First-principles data

BaSb [P6̄m2, no. 187]
functional: r2SCAN
volume: 44 Å³ per atom

CdBe₄S₅ [I4̄m2, no. 119]
functional: PBEsol
electron effective mass: 0.43 electron masses

low cristobalite (silica)
functional: r2SCAN
lowest optical phonon at the zone centre (negative if imaginary): 49.24 cm⁻¹

In₂C₃N₆ [R32, no. 155]
functional: r2SCAN+SOC
hole mass (harmonic mean over directions): 1.459 m_e

SnPdSc [F4̄3m, no. 216]
functional: r2SCAN
remark: without LO-TO splitting
highest zone-center phonon: 208 cm⁻¹

Zn₂CdBe₂S₅ [R3m, no. 160], (112̄0) plane strained biaxially by +1%
functional: HSE06
remark: without LO-TO splitting
highest zone-center phonon: 630 cm⁻¹

Ni₃Pt₆NbSc₂ [C2/m, no. 12]
functional: r2SCAN
density: 14.46 g/cm³
mean distance to the nearest neighbour: 2.708 Å
lattice constant a: 9.460 Å
lattice constant b: 5.523 Å
lattice constant c: 6.722 Å
β of the conventional cell: 90.85 °

rhombohedral bismuth telluride [R3̄m, no. 166], uniaxially strained by -2.4% along [11̄00]
functional: LDA
calculated smallest direct gap: 0.388 eV
observed: unstrained Bi2Te3 (R-3m): smallest direct gap 0.18 eV

InZn₂AgSe₄ [I4̄2m, no. 121], (001) plane strained biaxially by -4.5%
functional: r2SCAN
energy relative to the unstrained cell: 20.25 meV/atom
mean in-plane stress, positive in tension: -2.976 GPa

La₃NiO [Pm3̄m, no. 221]
functional: SG4
lowest optical phonon at the zone centre (negative if imaginary): -51.11 cm⁻¹

L12 Pt₃Fe [Pm3̄m, no. 221]
functional: HSE06
remark: not the ground state
calculated band gap: 0.0 eV

Ag₂B₂SSe₃ [C2, no. 5]
functional: r2SCAN+D3(BJ)-ATM
remark: doubtful: it includes the strain energy of another functional's geometry
formation energy: -0.2 eV per atom